{"compound": "layered Ti3Li2O7", "method": "r²SCAN", "electron Fröhlich coupling constant": 4.36, "electron polaron binding energy E_p [meV]": 406, "average longitudinal optical (LO) phonon energy [meV]": 89}